DFT results

A C atom (bonded to 2 H, N and C; one of 6 alike) of intact adsorbed Ta(NtBu)(NEt2)3 on bare β-Si3N4(0001) (coverage 0.67 per nm²) was studied in HSE06 ΔSCF on r²SCAN+rVV10 geometries (remark: its lab check passed, but had no case like this; the surface is metastable, as it has a lower form), where its EB(C 1s) (adsorbate-free surface E_vac = 0, calibrated to one experimental line) equals 291.70 eV. Within PBEsol ΔSCF on r²SCAN+rVV10 geometries, a C atom (bonded to H and 2 C, and to Pd of the surface) of intact adsorbed Ru(EtCp)2 on bare Pd(111) (coverage 0.95 per nm²) (remark: its lab check passed, but had no case like this; partly dissociated, with a bond stretched by over 18%) is found to have a binding energy of the C 1s photoemission line (zero at the Fermi level, calibrated using one measured line) of 283.96 eV. Within HSE06 ΔSCF on r²SCAN+rVV10 geometries, a C atom (in C4H10AlO; bonded to 3 H and Al) of the adsorbed product of the step O-H* + AlMe2(OiPr) → O-AlMe(OiPr)* + CH4 on a-Ta2O5 with OH coverage of 4.7 nm⁻² (surface coverage 0.79 nm⁻²) (remark: its lab check passed, but had no case like this; one small patch, and a learned potential made the glass; the surface is metastable, as it has a lower form; the product may have lower forms) is found to have an EB(C 1s) (adsorbate-free surface E_vac = 0, calibrated to one experimental line) of 287.98 eV. A C atom (in CH3; bonded to 3 H, and to C of the surface) of reacted SiMe3(NMe2) (split into C4H12NSi (on C) and CH3 (on C)) on bare diamond(100), with symmetric dimers (2×1) (coverage 0.99 per nm²) was studied in HSE06 ΔSCF on r²SCAN+rVV10 geometries (remark: its lab check passed, but had no case like this; other products may be lower), where its EB(C 1s) (adsorbate-free surface E_vac = 0, calibrated to one experimental line) equals 289.83 eV and its C 1s core-level shift with respect to the substrate line equals -1.17 eV. A C atom (in C2H5O; bonded to 3 H and C) of the adsorbed product of the step OH* + EtOH → OEt* + H2O on (0001)-oriented wurtzite-phase ZnO, surface-hydroxylated to 5.6 bridging OH groups/nm² (surface coverage 0.92 nm⁻²) was studied in PBEsol ΔSCF on r²SCAN+rVV10 geometries (remark: the slab has an unscreened polarization field; the slab's own field lowers the top's lines by roughly 0.2 eV against the substrate's; the product may have lower forms), where its EB(C 1s) (adsorbate-free surface E_vac = 0, calibrated to one experimental line) equals 288.77 eV. A C atom (in a molecule with no bond to the surface; bonded to 3 H and C; one of 2 alike) of intact adsorbed Ru(EtCp)2 on OH-terminated m-HfO2(-111) (terminal OH: 2.3 nm⁻², bridging OH: 2.3 nm⁻²) (surface coverage 0.76 nm⁻²) was studied in HSE06 ΔSCF on r²SCAN+rVV10 geometries (remark: its lab check passed, but had no case like this), where its EB(C 1s) (adsorbate-free surface E_vac = 0, calibrated to one experimental line) equals 289.85 eV. A C atom (bonded to 3 H and C; C-C 1.51 Å) of intact adsorbed Ru(EtCp)2 on bare (110)-oriented molybdenum surface (surface coverage 0.89 nm⁻²) was studied in PBEsol ΔSCF on r²SCAN+rVV10 geometries (remark: its lab check passed, but had no case like this; partly dissociated, with a bond stretched by over 18%), where its binding energy of the C 1s photoemission line (zero at the Fermi level, calibrated using one measured line) equals 284.76 eV. Within r²SCAN ΔSCF on r²SCAN+rVV10 geometries, a C atom (in C8H20HfN2; bonded to 3 H and C; one of 4 alike) of the adsorbed product of the step O-Hf(NEt2)3* + H → O-Hf(NEt2)2* + HNEt2 (earlier: Hf(NEt2)4 binds at O-H and loses NEt2 as HNEt2) on α-cristobalite SiO2 (101) with silanol number αOH = 4.9 nm⁻² (single silanols) (surface coverage 0.61 nm⁻²) (remark: its lab check passed, but had no case like this; the product may have lower forms) is found to have an EB(C 1s) (adsorbate-free surface E_vac = 0, calibrated to one experimental line) of 289.93 eV. Within PBEsol ΔSCF on r²SCAN+rVV10 geometries, a C atom (in C7H9Ru; bonded to 3 H and C) of the adsorbed product of the step Ru(EtCp)2 → Ru(EtCp)* + EtCp* on Ir(111)-(2×2) with 0.25 ML of O in fcc sites (surface coverage 0.98 nm⁻²) (remark: its lab check passed, but had no case like this; the product may have lower forms) is found to have a binding energy of the C 1s photoemission line (zero at the Fermi level, calibrated using one measured line) of 284.65 eV. A C atom (in C2H5O; bonded to 2 H, O and C) of the adsorbed product of the step OH* + EtOH → OEt* + H2O on (010) β-Ga2O3 hydroxylated to 5.8 bridging and 5.8 terminal OH/nm² (surface coverage 0.73 nm⁻²) was studied in PBEsol ΔSCF on r²SCAN+rVV10 geometries (remark: its lab check passed, but had no case like this; the product may have lower forms), where its EB(C 1s) (adsorbate-free surface E_vac = 0, calibrated to one experimental line) equals 290.86 eV. Within RPBE ΔSCF on r²SCAN+rVV10 geometries, a C atom (bonded to 2 H and 2 F) of intact adsorbed CH2F2 on Ru(0001) with one hcp-bound O atom per four top-layer Ru atoms (2×2 periodicity) (surface coverage 0.99 nm⁻²) (remark: its lab check passed, but had no case like this) is found to have a binding energy of the C 1s photoemission line (zero at the Fermi level, calibrated using one measured line) of 289.07 eV. A C atom (in C2H6N; bonded to 3 H and N; one of 2 alike) of the adsorbed product of the step Ta(NMe2)5 → Ta(NMe2)4* + NMe2* on bare anatase TiO2(101) (coverage 0.86 per nm²) was studied in HSE06 ΔSCF on r²SCAN+rVV10 geometries (remark: its lab check passed, but had no case like this; the product may have lower forms), where its EB(C 1s) (adsorbate-free surface E_vac = 0, calibrated to one experimental line) equals 290.64 eV. A C atom (in C4H10AlO; bonded to 3 H and C; one of 2 alike) of the adsorbed product of the step AlMe2(OiPr) → AlMe(OiPr)* + Me* on bare Al(111) (coverage 0.91 per nm²) was studied in r²SCAN ΔSCF on r²SCAN+rVV10 geometries (remark: its lab check passed, but had no case like this; the product may have lower forms; the hole is probably overscreened in this small cell), where its binding energy of the C 1s photoemission line (zero at the Fermi level, calibrated using one measured line) equals 285.48 eV. Within r²SCAN ΔSCF on r²SCAN+rVV10 geometries, a C atom (in C9H15Pt; bonded to H, 2 C and Pt; one of 2 alike) of the adsorbed product of the step Pt(MeCp)Me3 → C9H15Pt* + H* (Pt(MeCp)Me3 dissociates at a C-H bond of the ring's methyl) on bare Pt(111) (coverage 0.94 per nm²) (remark: its lab check passed, but had no case like this; the program warned about the relaxation's electronic state; the product may have lower forms) is found to have a binding energy of the C 1s photoemission line (zero at the Fermi level, calibrated using one measured line) of 284.41 eV. A C atom (bonded to 3 H and N; the higher in binding energy of 2 such) of intact adsorbed 1,3-dimethylimidazol-2-ylidene on surface-hydroxylated m-ZrO2(-111) (4.5 OH_br/nm²) (surface coverage 0.75 nm⁻²) was studied in r²SCAN ΔSCF on r²SCAN+rVV10 geometries (remark: its lab check passed, but had no case like this; a bond of the surface opens), where its EB(C 1s) (adsorbate-free surface E_vac = 0, calibrated to one experimental line) equals 291.43 eV. Within r²SCAN ΔSCF on r²SCAN+rVV10 geometries, a C atom (bonded to O and 2 C, and to N of the surface) of intact adsorbed acetylacetone (enol) on clean (10-10) surface of GaN (surface coverage 1.01 nm⁻²) (remark: its lab check passed, but had no case like this; at best metastable, as a reacted form is lower) is found to have an EB(C 1s) (adsorbate-free surface E_vac = 0, calibrated to one experimental line) of 292.23 eV. A C atom (bonded to 3 H and C; one of 2 alike) of intact adsorbed acetylacetone (enol) on hydroxylated hexagonal La2O3(0001), with 10.0 OH per nm² (coverage 0.83 per nm²) was studied in HSE06 ΔSCF on r²SCAN+rVV10 geometries (remark: its lab check passed, but had no case like this; one of several forms of this termination; the surface is metastable, as it has a lower form; at best metastable, as a reacted form is lower; a bond of the surface opens; a little less sure, as it converged slowly), where its EB(C 1s) (adsorbate-free surface E_vac = 0, calibrated to one experimental line) equals 288.67 eV. Within PBEsol ΔSCF on r²SCAN+rVV10 geometries, a C atom (in C6H18N3Sn; bonded to 3 H and N; one of 6 alike) of the adsorbed product of the step N-H* + Sn(NMe2)4 → N-Sn(NMe2)3* + HNMe2 on (10-10)-oriented AlN whose outermost Al atoms each carry one NH2 and whose outermost N atoms each carry one H (surface coverage 1.08 nm⁻²) (remark: its lab check passed, but had no case like this; the product may have lower forms) is found to have an EB(C 1s) (adsorbate-free surface E_vac = 0, calibrated to one experimental line) of 289.25 eV. Within r²SCAN ΔSCF on r²SCAN+rVV10 geometries, a C atom (bonded to 2 H, O and C; one of 3 alike) of intact adsorbed (3-aminopropyl)triethoxysilane on amorphous Al2O3 with 7.2 OH per nm² (coverage 0.45 per nm²) (remark: its lab check passed, but had no case like this; one small patch, and a learned potential made the glass; the surface is metastable, as it has a lower form) is found to have an EB(C 1s) (adsorbate-free surface E_vac = 0, calibrated to one experimental line) of 291.79 eV. A C atom (in C2H6N; bonded to 3 H and N; one of 2 alike) of the adsorbed product of the step Ti(NMe2)4 → Ti(NMe2)3* + NMe2* on p(2×2) asymmetric-dimer reconstruction of clean Si(100) (surface coverage 0.85 nm⁻²) was studied in PBEsol ΔSCF on r²SCAN+rVV10 geometries (remark: its lab check passed, but had no case like this; the product may have lower forms), where its EB(C 1s) (adsorbate-free surface E_vac = 0, calibrated to one experimental line) equals 290.45 eV. Within RPBE ΔSCF on r²SCAN+rVV10 geometries, a C atom (bonded to H and 2 C, and to Si of the surface) of intact adsorbed RuCp2 on bare TiSi2 (001) substrate (C54 phase) (surface coverage 0.64 nm⁻²) (remark: its lab check passed, but had no case like this; the thin slab distorts; the surface is metastable, as it has a lower form; partly dissociated, with a bond stretched by over 18%; a bond of the surface opens) is found to have a binding energy of the C 1s photoemission line (zero at the Fermi level, calibrated using one measured line) of 284.20 eV. Within RPBE ΔSCF on r²SCAN+rVV10 geometries, a C atom (bonded to 2 H, N and C; one of 2 alike) of intact adsorbed SiH3(NEt2) on bare (111)-oriented copper surface (surface coverage 1.14 nm⁻²) (remark: its lab check passed, but had no case like this) is found to have a binding energy of the C 1s photoemission line (zero at the Fermi level, calibrated using one measured line) of 285.68 eV. A C atom (in CH3; bonded to 3 H, and to P of the surface) of reacted InMe3 (split into C2H6In (on In and P) and CH3 (on P)) on clean (110) surface of InP (surface coverage 0.68 nm⁻²) was studied in r²SCAN ΔSCF on r²SCAN+rVV10 geometries (remark: its lab check passed, but had no case like this; other products may be lower), where its EB(C 1s) (adsorbate-free surface E_vac = 0, calibrated to one experimental line) equals 289.60 eV. Within r²SCAN ΔSCF on r²SCAN+rVV10 geometries, a C atom (in CO; bonded to O, and to 3 W of the surface) of reacted Mo(CO)6 (split into C5MoO5 (on O) and CO (on W)) on W(110) with one threefold-site O atom per two top-layer W atoms (2×1 periodicity) (surface coverage 0.88 nm⁻²) (remark: its lab check passed, but had no case like this; other products may be lower) is found to have a binding energy of the C 1s photoemission line (zero at the Fermi level, calibrated using one measured line) of 285.14 eV.